Calculated properties

| Formula | Method | Remark | Base-10 logarithm of the per-site reverse rate constant in s⁻¹ at 300 °C and unit coverages |
|---|---|---|---|
| Ta(CH$_3$)$_2$Cl(a) → Ta(CH$_3$)Cl(a) + CH$_3$(a) at the Si-terminated TaSi$_2$(10$\bar{1}$2) surface | harmonic transition-state theory on optB88-vdW//rev-vdW-DF2 | the same calculation in rev-vdW-DF2 missed its lab check on barriers | 3.1 |